Computed values

TiN(111) slab capped by a complete layer of NH in place of the next N plane, surface Ti atom (bonded to 6 N; 1.1 Å below the surface's top heavy atom; one of 12 alike)
functional: r2SCAN on r2SCAN+rVV10 geometries
remark: an idealized termination
Q_Bader of Ti (ground state): 1.96 e
Bader charge of Ti with the core hole (hole charge included): 1.59 e